DFT results

HSE06 gives substitutional Hf on the Ga site (Hf_Ga) in GaP (gallium monophosphide) (charge -1, spin 1, about C3v symmetry, nucleus: Ga with 4 P at 2.35 to 2.36 Å, 7.73 Å from the atom with the most spin, mean of 6 alike) (remark: rough, as it's sensitive to the k-mesh; the isotropic part lacks core polarization) a principal value of A(⁶⁹Ga) closest to zero of 9.81 MHz, a gallium-69 hyperfine parameter along the principal axis of second-strongest coupling of 9.97 MHz and a principal value of A(⁶⁹Ga) with the greatest magnitude of 11.0 MHz. r2SCAN+rVV10 gives the band of the C-C stretch of CH3 bonded to C (mixed with the N-C stretch of CH2 bonded to C and N; the 3rd highest in wavenumber of 3 such; one mode per cell) at the reacting site after the step Hf(NEtMe)4 → Hf(NEtMe)3* + NEtMe* on clean (0001) surface of the β polymorph of Si3N4 (computational cell 1.5 nm² in area) (remark: the product may have lower forms) an average bond length for the stretching mode of 1.527 Å, a longitudinal interatomic force constant (Cartesian IFC) of the bond of 17.4 eV/Å² and a band composition (share of the assigned motion) of 37 %.